film of WS$_2$(0001) on AlGaN$_2$(100) [wurtzite (11-20)] | r2SCAN+rVV10 with HSE06 band edges | valence offset (film less substrate): 1.42 eV | conduction offset (film less substrate): -1.46 eV